Formula & System & Functional & Mn²⁺ emission energy (r2SCAN+U) [eV] \\
\hline
grossular (Ca₃Al₂Si₃O₁₂) & ion: Mn2+ & r2SCAN+U, scaled to measurement & 2.08 \\